Simulation summary

monoclinic KAgY2F8 in P21/m, monoclinic, (012) face
functional: DFT (r2SCAN)
γ_surf: 0.63 J m⁻²